Computed values

| formula | space group | functional | remark | highest phonon wavenumber at q = 0 (without LO–TO splitting) [1/cm] |
|---|---|---|---|---|
| yttrium platinum telluride Y2PtTe | R-3m | PET-MAD-S 1.6 (machine-learned potential) | without LO-TO splitting | 187 |
| intermetallic Sc2IrAl | P4/mmm | PET-OMat-S (machine-learned potential) | without LO-TO splitting | 280 |
| CaMgYZn | F-43m | SevenNet-l3i5 (machine-learned potential) | without LO-TO splitting | 185 |
| sodium magnesium tin selenide Na2MgSnSe4 | I-4 | PET-OMat-S (machine-learned potential) | doubtful: it relaxed to a cell whose proportions differ from the given one's by over 8%; without LO-TO splitting | 276 |
| gold indium antimonide Au6In3Sb2 | P2_1/c | PET-OMat-S (machine-learned potential) | without LO-TO splitting | 151 |
| intermetallic Ru2Ir2Co | R3m | r²SCAN | doubtful; without LO-TO splitting | 257 |
| titanium platinum silicide Ti2PtSi2 | P4/mbm | PET-MAD-S 1.6 (machine-learned potential) | without LO-TO splitting | 469 |
| intermetallic Pd3ZnIn2 | P4/mmm | SevenNet-l3i5 (machine-learned potential) | doubtful: it relaxed to a cell whose proportions differ from the given one's by over 8%; without LO-TO splitting | 161 |